Crystal	System	Method	Remark	Result
amorphous Si3N4 surface with 4.3 NH2 nm⁻² and 4.3 NH nm⁻²	bis(ethylcyclopentadienyl)ruthenium adsorbed on a full inhibitor layer of benzoic acid (bound by PhCOOH + NH2* → C7H5O2* + NH3; 4.3 per nm²), less one molecule per cell,, 1.16 nm² surface unit cell, gas-phase pressure of 10 Pa	transition-state theory on rev-vdW-DF2//r2SCAN+rVV10	not checked against measurements; one patch of a glass that a learned potential made; the slab has a lower form; with estimated vibrations	log10 θ_mol,eq (fractional, non-reactive) at 250 °C -8.4
amorphous SiO2 surface with an OH density of 4.1 nm⁻²	bis(ethylcyclopentadienyl)ruthenium adsorbed on a full inhibitor layer of pivalic acid (bound by tBuCOOH + OH* → C5H9O2* + H2O; 2.8 per nm²), less one molecule per cell,, 1.45 nm² surface unit cell, gas-phase pressure of 10 Pa	transition-state theory on r2SCAN+rVV10	not checked against measurements; one patch of a glass that a learned potential made; the slab has a lower form; with estimated vibrations	log10 θ_mol,eq (fractional, non-reactive) at 250 °C -6.0
clean Ru(0001) surface	triisobutylaluminium adsorbed, 1.57 nm² surface unit cell, gas-phase pressure of 10 Pa	transition-state theory on rev-vdW-DF2//r2SCAN+rVV10	this method missed its lab check on desorption	log10 θ_mol,eq (fractional, non-reactive) at 250 °C 0.0
amorphous Al2O3 surface with an OH density of 7.2 nm⁻²	MoO2Cl2 adsorbed on a full inhibitor layer of methanethiol (bound by MeSH + OH* → CH3S* + H2O; 4.5 per nm²), less one molecule per cell,, 1.11 nm² surface unit cell, gas-phase pressure of 10 Pa	transition-state theory on HSE06-D3(BJ)//r2SCAN+rVV10	not checked against measurements; one patch of a glass that a learned potential made; the slab has a lower form; with estimated vibrations	log10 θ_mol,eq (fractional, non-reactive) at 400 °C -2.7
clean W(110) surface	H2 adsorbed on a full inhibitor layer of hexafluoroacetylacetone (enol) (bound by Hhfac → C5HO2F6* + ½ H2; 2.0 per nm²), 1.48 nm² surface unit cell, gas-phase pressure of 10 Pa	transition-state theory on rev-vdW-DF2//r2SCAN+rVV10	r2SCAN+rVV10 missed its lab check on layers' densities and losses; the adsorbed molecule has a nearly broken bond	log10 θ_mol,eq (fractional, non-reactive) at 250 °C -5.7
amorphous HfO2 with 6.7 OH per nm²	tricarbonyl(trimethylenemethane)ruthenium adsorbed on a full inhibitor layer of acetic acid (bound by AcOH + OH* → C2H3O2* + H2O; 6.7 per nm²), 1.19 nm² cell, gas at 10 Pa	transition-state theory on rev-vdW-DF2//r2SCAN+rVV10	not checked against measurements; one patch of a glass that a learned potential made; with estimated vibrations	log10 θ_mol,eq (fractional, non-reactive) at 250 °C -9.0
TiN(111) ending in a complete oxygen layer at the would-be nitrogen sites, with every third O atom bonded to H	acetylacetone (enol) adsorbed, 0.93 nm² surface unit cell, gas-phase pressure of 10 Pa	transition-state theory on rev-vdW-DF2//r2SCAN+rVV10	not checked against measurements	log10 θ_mol,eq (fractional, non-reactive) at 250 °C -5.4